- Sc3Al4Ge2 in P-62m: SevenNet-l3i5 (machine-learned potential) elastic constant C44 32.54 GPa, Poisson's ratio (Hill) 0.331, polycrystalline P-wave velocity 5.558 km/s, transverse elastic wave velocity in the polycrystal 2.797 km/s, Debye temperature from elastic constants 355.4 K
- VGe2 in I4/mmm, +5.4% shear deformation between [001] and [110]: r²SCAN minimum optical phonon frequency ω_min at the Γ point (imaginary modes negative) 165.2 cm^-1
- BaCu2Ga in R-3m: GGA-PBEsol cell volume per atom 21.8 Å³/atom
- Ga4NP2As in Pmm2: vdW-DF2 formation energy per atom -0.27 eV per atom
- Ca2PdO4 in Cmmm: HSE theoretical Eg^dir 3.104 eV
- Cd5ZnSSe5 in R3, +1% (0001) biaxial strain: GGA-PBEsol theoretical Eg^dir 0.719 eV
- ZrFeRhGa in F-43m, +0.75% (001) biaxial strain: HSEsol (remark: doubtful) theoretical electronic band gap 0.72 eV
- KNaTiF6 in P312, +3% (10-10) biaxial strain: evGW0@r2SCAN theoretical Eg^dir 11.12 eV